Computed values

scalar-relativistic r2SCAN gives an isolated pair of neutral Li and Ar atoms (lowest electronic state found, spin-unrestricted) a number of unpaired electrons (nα − nβ) at r = 0.05 Å of 3, a number of unpaired electrons (nα − nβ) at r = 0.07 Å of 3, a number of unpaired electrons (nα − nβ) at r = 0.1 Å of 3, a number of unpaired electrons (nα − nβ) at r = 0.125 Å of 3, a number of unpaired electrons (nα − nβ) at r = 0.15 Å of 1 and a number of unpaired electrons (nα − nβ) at r = 0.2 Å of 1.